formula, space group, case, theory, result
Li3MnFe2F12, I41md, transition: Néel, "r²SCAN+U fit to orders, Monte Carlo", Néel temperature from energy mapping 91 K
alpha-CdP2O6, -, -, r²SCAN+rVV10, shear modulus μ 31 GPa; Young modulus 80 GPa
Hg3(AsO4)I, P21, -, HSE06+D3, calculated direct band gap 2.38 eV; volumetric mass density 9.25 g/cm3; E_hull (compound itself excluded from the hull) 24 meV per atom
triclinic NbVF6, #2, -, r²SCAN+U+rVV10, net magnetic moment μ 0.50 μB per atom